First-principles data

At the AM05 level, Ta2WB6 (R-3m) shows a density of states within about 0.4 eV of the Fermi energy of 0.372 states/eV per atom and a highest Gamma-point phonon wavenumber of the calculated cell of 853.1 cm^-1.